Calculated properties

Task: estimate the PET-MAD-S 1.6 (machine-learned potential) result for a sheet of HfZrPtS6 (remark: doubtful: the cell and its end members may not have kept one structure).
Answer: alloy formation energy referenced to the corresponding HfPt2S6 and HfZr2S6 sheets 53.46 meV atom⁻¹